{"compound": "α-cristobalite SiO2(101) surface with 4.9 single silanols/nm²", "system": "etch step (*O)3Si(CH3) + HCl(g) → (*O)2SiCl(CH3) + *OH (HCl breaking the Si-O back bond), cell area 1.63 nm²", "method": "r²SCAN+rVV10", "remark": "charges from the smooth valence density", "Bader charge on the reacting O in the TS [e]": -1.54, "Bader charge on the reacting Si in the TS [e]": 3.02, "Bader charge on the reacting Cl in the TS [e]": -0.71, "Bader charge on the reacting H in the TS [e]": 0.68}
{"compound": "amorphous Al2O3 surface with an OH density of 7.2 nm⁻²", "system": "reaction O-H* + Mo(MeCp)(CO)2(NO) → O-Mo(CO)2(NO)* + MeCpH (Mo(MeCp)(CO)2(NO) = dicarbonyl(methylcyclopentadienyl)(nitrosyl)molybdenum) at a full inhibitor layer of acetic acid (bound by AcOH + OH* → C2H3O2* + H2O; 5.4 per nm²), surface cell area 1.11 nm²", "method": "r²SCAN+rVV10", "remark": "one patch of a glass that a learned potential made; the reference layer relaxed to a lower form; the slab has a lower form", "Bader charge on the reacting O atom in the transition state [e]": -1.43, "Bader charge on the reacting H atom in the transition state [e]": 0.40, "Bader charge on the reacting Mo atom in the transition state [e]": 1.82, "Bader charge on the reacting C atom in the transition state [e]": -0.20}
{"compound": "hydroxylated ZrO2(-111) in the monoclinic phase, with 4.5 bridging OH/nm²", "system": "reaction O-[C3H9Si]* + MoO2Cl2 → O-MoO2Cl* + [C3H9Si]Cl at a full inhibitor layer of (dimethylamino)trimethylsilane (bound by SiMe3(NMe2) + H* → SiC3H9* + C2H7N; 3.0 per nm²), surface cell area 1.33 nm²", "method": "r²SCAN+rVV10", "Bader charge on the reacting O atom in the transition state [e]": -1.25, "Bader charge on the reacting Si atom in the transition state [e]": 2.96, "Bader charge on the reacting Mo atom in the transition state [e]": 2.59, "Bader charge on the reacting Cl atom in the transition state [e]": -0.65}
{"compound": "amorphous HfO2 surface with an OH density of 6.7 nm⁻²", "system": "reaction HfCl4 → HfCl3* + Cl*, surface cell area 1.19 nm²", "method": "r²SCAN+rVV10", "remark": "one patch of a glass that a learned potential made", "Bader charge on the reacting O atom in the transition state [e]": -1.28, "Bader charge on the reacting Cl atom in the transition state [e]": -0.71}
{"compound": "β-Si3N4(0001) with 6.0 OH/nm² and 6.0 NH/nm²", "system": "reaction O-H* + RuCpEt(CO)2 → O-RuEt(CO)2* + CpH (RuCpEt(CO)2 = dicarbonyl(cyclopentadienyl)(ethyl)ruthenium), surface cell area 1.50 nm²", "method": "r²SCAN+rVV10", "remark": "the slab has a lower form", "Bader charge on the reacting O atom in the transition state [e]": -1.46, "Bader charge on the reacting H atom in the transition state [e]": 0.42, "Bader charge on the reacting Ru atom in the transition state [e]": 0.94}
{"compound": "amorphous TiO2 surface with an OH density of 4.1 nm⁻²", "system": "reaction MoO2Cl2 → MoO2Cl* + Cl*, surface cell area 1.46 nm²", "method": "r²SCAN+rVV10", "remark": "one patch of a glass that a learned potential made", "Bader charge on the reacting O atom in the transition state [e]": -1.19, "Bader charge on the reacting Ti atom in the transition state [e]": 2.30, "Bader charge on the reacting Mo atom in the transition state [e]": 2.63, "Bader charge on the reacting Cl atom in the transition state [e]": -0.61}